Computed values

formula & system & method & remark & in-plane infrared intensity I$_x$ + I$_y$ per cell [km/mol] \\
\hline
a-SiO$_2$ with 4.1 surface OH sites per nm² & band of the bend of OH bonded to Si (mixed with the motion of the slab's own bonds; Si-O stretch of OH bonded to Si; the 2nd highest in wavenumber of 3 such; one mode per cell) at the reacting site before the step O-H* + SiMe2(NMe2)2 → O-SiMe(NMe2)2* + CH4, cell area 1.5 nm² & GGA-PBEsol & not checked against measurements; one small patch, and a learned potential made the glass; less sure, as it couples to atoms that were held; rough, from few k-points & 190 \\